Simulation summary

[r²SCAN] Sr2GaRuO6 (C2/m), (10-1) slab: surface energy γ = 1.4 J m⁻²
[r2SCAN+rVV10] KNd2CuS4 (Cmcm): E_f = -1.9 eV per atom
[r2SCAN+U] ZnMnF6 (R-3): maximum local moment m_max = 2.51 μ_B, net magnetization = 0.37 T, FM stabilisation energy against the most favourable competing order = 1 meV per magnetic atom [observed: saturation moment per atom = 0.359 μB (LiSbF6 type, 4.2 K, magnetization vs 1/H)]
[r2SCAN+rVV10, against HSE06's band edges] CuAu-I ordered InGaAs2 (P-4m2), Cr on the Ga site: donor ionization energy = 0.65 eV, acceptor transition level relative to the valence band maximum = 0.62 eV, trap depth of the deepest defect level, relative to the nearest band edge = 0.08 eV